Simulation summary

Calculations on the (001) surface of Ni2B (Pnma, no. 62) (9.3 Å slab) with HSE12 (remark: doubtful: it includes the strain energy of another functional's geometry) yield an E_surf of 2.12 J/m2.

With DFT (LDA), we obtain for the (11-20) surface of La2AgSi3 (P-6m2, no. 187) (4.2 Å slab) (remark: doubtful: it includes the strain energy of another functional's geometry) an E_surf of 1.31 J/m2.

Calculations on the (010) surface of ZrWMoN2 (Cc, no. 9) (7.8 Å slab) with PET-MAD-S 1.6 (machine-learned potential) yield an E_surf of 2.56 J/m2.

Calculations on the (100) surface of NiTe (I4/m, no. 87) (9.0 Å slab) with PET-OMat-S (machine-learned potential) yield an E_surf of 0.58 J/m2.

With SevenNet-l3i5 (machine-learned potential), we obtain for the (101) surface of FeAuZn (P4/nmm, no. 129) (11.3 Å slab) an E_surf of 1.17 J/m2.

With DFT-HSE06, we obtain for the (110) surface of CdF2 (P4_2/mnm, no. 136) (10.8 Å slab) an E_surf of 0.43 J/m2.

Calculations on the (11-20) surface of HgZn2Te3 (P3m1, no. 156) (8.8 Å slab) with DFT (LDA) (remark: doubtful: it includes the strain energy of another functional's geometry) yield an E_surf of 0.36 J/m2.

Calculations on the (010) surface of Al2B2N3As (Cm, no. 8) (6.6 Å slab) with DFT-PBEsol yield an E_surf of 1.12 J/m2.

Calculations on the (100) surface of GdAu2Si2 (I4/mmm, no. 139) (8.5 Å slab) with PET-OMat-S (machine-learned potential) yield an E_surf of 1.13 J/m2.

Calculations on the (001) surface of Na2TiO3 (C2/c, no. 15) (7.5 Å slab) with DFT-PBEsol yield an E_surf of 0.93 J/m2.

Calculations on the (10-10) surface of AuBi2Sb (R-3m, no. 166) (6.2 Å slab) with DFT (LDA) (remark: doubtful: it includes the strain energy of another functional's geometry) yield an E_surf of 0.57 J/m2.

With vdW-DF2, we obtain for the (001) surface of cotunnite-type MnF2 (Pnma, no. 62) (10.3 Å slab) (remark: not the ground state; doubtful: it includes the strain energy of another functional's geometry) an E_surf of 0.31 J/m2.

Calculations on the (101) surface of Ru2CoAl3 (P4/mmm, no. 123) (8.4 Å slab) with DFT-HSE06 (remark: doubtful: it includes the strain energy of another functional's geometry) yield an E_surf of 2.40 J/m2.

With DFT (LDA), we obtain for the (100) surface of Li2SnO3 (Cmc2_1, no. 36) (10.1 Å slab) (remark: doubtful: it includes the strain energy of another functional's geometry) an E_surf of 0.70 J/m2.

With mBEEF, we obtain for the (110) surface of NiAlS2 (I-42d, no. 122) (5.5 Å slab) (remark: doubtful: it includes the strain energy of another functional's geometry) an E_surf of 0.25 J/m2.

With DFT-HSE06, we obtain for the (100) surface of Cs2GeI4 (I4/mmm, no. 139) (5.8 Å slab) an E_surf of 0.08 J/m2.

Calculations on the (010) surface of In3BiTe (P2_1/m, no. 11) (4.7 Å slab) with PET-MAD-S 1.6 (machine-learned potential) yield an E_surf of 0.19 J/m2.

Calculations on the (001) surface of Ti4W (P2_1/m, no. 11) (20.7 Å slab) with r2SCAN+SOC (remark: doubtful: it includes the strain energy of another functional's geometry) yield an E_surf of 2.07 J/m2.

With DFT-HSE06, we obtain for the (100) surface of RbAgO2 (Cmcm) (4.6 Å film) an E_surf of 0.14 J/m2.

With DFT-HSE06, we obtain for the (100) surface of RbCaF3 (P4/mbm) (12.5 Å film) an E_surf of 0.50 J/m2.

With BLYP, we obtain for the (010) surface of Zr6N5O (C2/m, no. 12) (9.7 Å slab) (remark: doubtful: it includes the strain energy of another functional's geometry) an E_surf of 2.47 J/m2.

With DFT-HSE06, we obtain for the (110) surface of Mo2RhNi (Pmmm, no. 47) (8.8 Å slab) (remark: doubtful: it includes the strain energy of another functional's geometry) an E_surf of 2.65 J/m2.

Calculations on the (10-11) surface of Ta7V6 (R-3m, no. 166) (12.9 Å slab) with HSE12 (remark: doubtful: it includes the strain energy of another functional's geometry) yield an E_surf of 2.95 J/m2.

Calculations on the (001) surface of ScZrBi (P4/nmm, no. 129) (7.9 Å slab) with DFT-PBEsol yield an E_surf of 0.77 J/m2.